Simulation summary

| Crystal | Symmetry | System | Theory | Remark | Isotropic hyperfine coupling constant a_iso for ¹¹⁵In [MHz] | ¹¹⁵In anisotropic HF coupling A_aniso (A∥ = A_iso + 2A_aniso) [MHz] |
|---|---|---|---|---|---|---|
| bixbyite In2O3 | Ia-3 | substitutional nitrogen impurity at the oxygen site, charge +2, spin 1/2, about C1 symmetry, nucleus: In with 5 O at 2.14 to 2.19 Å and 1 N at 2.29 Å, 2.29 Å from the atom with the most spin | r²SCAN on HSE06 geometries | the isotropic part lacks core polarization | -122 | 2.04 |
| zinc blende InP | F-43m | complex of an indium monovacancy and interstitial hydrogen, charge -1, spin 1/2, about Cs symmetry, nucleus: In with 4 P at 2.55 to 2.57 Å, 2.56 Å from the atom with the most spin | HSE06 | the isotropic part lacks core polarization | -102 | -1.54 |